Simulation summary

scalar-relativistic r2SCAN predicts that a single gas-phase pair of neutral Ru and Lu atoms (lowest-energy electronic solution found, vs. two non-interacting atoms) (remark: not checked against measurements) has an interaction energy (0.35 Å apart) of 10418.3 eV, an interaction energy (0.4 Å apart) of 7118.0 eV, an interaction energy (0.45 Å apart) of 4973.2 eV, an interaction energy (0.5 Å apart) of 3483.8 eV, an interaction energy (0.6 Å apart) of 1824.3 eV and an interaction energy (0.7 Å apart) of 1028.8 eV.

r2SCAN (VASP) gives Na interstitial at the (111) intrinsic stacking fault in cubic germanium (Fd-3m) (+1 charge state, referenced to its preferred site in the bulk) (remark: not checked against measurements) a site energy (1.6 Å from the fault's middle, beside 6 Ge) of -0.549 eV, a site energy (4.5 Å from the fault's middle, beside 4 Ge) of -0.017 eV, a site energy (5.3 Å from the fault's middle, beside 4 Ge) of -0.011 eV and a site energy (11.1 Å from the fault's middle, beside 4 Ge) of 0.002 eV.

r2SCAN+rVV10 predicts that the reaction Mo(CO)6 → Mo(CO)5* + CO on amorphous TiO2 with 4.1 OH per nm² (1.46 nm² cell) (remark: one patch of a glass that a learned potential made) has a Bader charge of the reacting O atom at the transition state of -1.19 e, a Bader charge of the reacting Mo atom at the transition state of 1.46 e and a Bader charge of the reacting C atom at the transition state of 1.12 e.

GGA-PBEsol predicts that migration of the chlorine interstitial in B1 magnesia (path: the lowest for long-range travel, charge +1) (remark: not checked against measurements) has a migration barrier of 1.68 eV, a migration volume (positive if pressure raises the barrier) of -0.7 Å³, a slope of the migration barrier with tensile biaxial strain in the (001) plane (minimum over orientations) of -140 meV/%, a slope of the migration barrier with tensile biaxial strain in the (001) plane (maximum over orientations) of 85 meV/%, a slope of the migration barrier with tensile strain under uniaxial stress along [110] (minimum over orientations) of -129 meV/% and a slope of the migration barrier with tensile strain under uniaxial stress along [110] (maximum over orientations) of 40 meV/%.

PBE0-D3(BJ)/SMD//B3LYP-D4 predicts that the aqueous cleavage of the Si-O bond of Si(OH)-O at a corner of the cage Si4O6, whose other corners bear H (a cluster model of SiO2) by HF2⁻ (3 extra explicit H2O, [etchant] = 1 M, associative pathway) (remark: this method missed its lab check) has a Gibbs energy of the reactant complex relative to the separated reactants (25 °C) of 12.5 kJ/mol, a Gibbs energy of the first transition state relative to the separated reactants (Si-F forms, 25 °C) of 38.1 kJ/mol, a Gibbs energy of the intermediate relative to the separated reactants (adduct, 25 °C) of 10.8 kJ/mol, a Gibbs energy of the second transition state relative to the separated reactants (Si-O breaks, 25 °C) of 21.2 kJ/mol and a Gibbs energy of the product complex relative to the separated reactants (25 °C) of -62.5 kJ/mol.

LDA gives tetragonal (P42/nmc) Hf0.5Zr0.5O2 with Sb on 12.5% of the cation sites and compensating vacancies on 3.12% of the O sites (stress-free, one quasi-random Hf14Zr14Sb4O62 cell) (remark: the same calculation in r2SCAN+rVV10 missed its lab check; the tetragonal cell is distorted, and is tetragonal only on average) an energy relative to the polar Pca21 phase of -24.8 meV per formula unit.

r2SCAN+rVV10 predicts that the polar Pca2₁ phase of HfO₂ with 3.12 cat.% Sr and compensating vacancies on 1.56% of O sites ((001) layer biaxially strained by -1%, one Hf₃₁SrO₆₃ quasirandom cell, no configurational averaging) has an effective coordination number of Sr of 6.2, a mean bond length of Sr of 2.426 Å, an effective coordination number of Hf of 6.7, a mean bond length of Hf of 2.121 Å, an effective coordination number of O of 3.4 and a mean bond length of O of 2.121 Å.

scalar-relativistic CCSD(T) gives a single gas-phase pair of neutral Be and Sc atoms (lowest-energy electronic solution found, vs. two non-interacting atoms) (remark: not checked against measurements) an interaction energy (0.3 Å apart) of 866.1 eV, an interaction energy (0.35 Å apart) of 598.9 eV, an interaction energy (0.4 Å apart) of 428.9 eV, an interaction energy (0.45 Å apart) of 318.1 eV, an interaction energy (0.5 Å apart) of 243.6 eV and an interaction energy (0.6 Å apart) of 152.1 eV.

RPBE//rev-vdW-DF2 predicts that the surface reaction SiH₃Cl(a) → SiH₃(a) + Cl(a) on the Si termination of hexagonal MoSi₂(10-11) (remark: the saddle is mainly another motion than the bond's breaking; further bonds break past the saddle; the reactant is unbound in this method, so this means little) has an activation barrier from the adsorbed reactant of 0.35 eV.

GGA-PBEsol gives migration of the chlorine interstitial in corundum (aluminum oxide) (path: the lowest for long-range travel, charge +1) (remark: not checked against measurements) a migration barrier of 1.24 eV.

RPBE gives migration of the Sn(Ni)–V(Ni) pair in MnP-type nickel monosilicide (path: the lowest for long-range travel along one line) (remark: not checked against measurements) a migration barrier of 2.15 eV.

HSE06 (partly with r2SCAN force constants) + T-matrix and Boltzmann transport predicts that Hᵢ in rutile stannic oxide (P4₂/mnm) (q = +1, defect density 1×10²⁰ cm⁻³, without phonon-carrier scattering) (remark: the same calculation in r2SCAN missed its lab check on dopants that give free carriers; the defect's scattering is probably a little low) has a mean phonon-defect scattering rate (1.5 THz) of 0.25 ns⁻¹, a mean phonon-defect scattering rate (2 THz) of 1.0 ns⁻¹, a mean phonon-defect scattering rate (3 THz) of 11 ns⁻¹, a mean phonon-defect scattering rate (4 THz) of 21 ns⁻¹, a mean phonon-defect scattering rate (6 THz) of 29 ns⁻¹ and a mean phonon-defect scattering rate (8 THz) of 42 ns⁻¹.